We ran HSE06 on La8O3N4 (space group C2/m) and found that its theoretical Eg is 0.00 eV. When Al2GaCu2Sr (space group Cmcm, #63) is calculated with r2SCAN, the theoretical Eg is 0.00 eV. When GdP5 (space group P21/m, #11) is calculated with HSE06, the theoretical Eg is 0.62 eV. We ran HSE06 on YO2 (space group P-1, #2) and found that its theoretical Eg is 2.44 eV. When Ce3Nd5N8 (space group R-3m) is calculated with r2SCAN (remark: 4f levels left out), the theoretical Eg is 0.00 eV. When C5H16NO5P (space group P-1, #2) is calculated with HSE06, the theoretical Eg is 7.13 eV. When InPd5 (space group P-62m, #189) is calculated with r2SCAN, the theoretical Eg is 0.00 eV. We ran r2SCAN on Ge2ON2 (space group Cmc21) and found that its theoretical Eg is 3.08 eV.